Computed values

When rhombohedral Zr3Fe5Co3Al intermetallic (R3m) is calculated with r2SCAN meta-GGA, the 4d-projected electron count per Zr site in the occupied bands is 3.2, the centre of gravity of the occupied Zr 4d states with respect to the Fermi energy is -2.43 eV, the 3d-projected electron count per Fe site in the occupied bands is 6.8, the centre of gravity of the occupied Fe 3d states with respect to the Fermi energy is -2.49 eV, the 3d-projected electron count per Co site in the occupied bands is 7.8 and the centre of gravity of the occupied Co 3d states with respect to the Fermi energy is -2.48 eV.

When orthorhombic silver indium hafnium telluride AgInHfTe3 (Cmcm) is calculated with r²SCAN+rVV10, the 5s-projected electron count per Te site in the occupied bands is 1.8, the normalized first moment of the occupied Te 5s projected density of states about the VBM is -11.66 eV, the 5p-projected electron count per Te site in the occupied bands is 4.5 and the normalized first moment of the occupied Te 5p projected density of states about the VBM is -3.15 eV.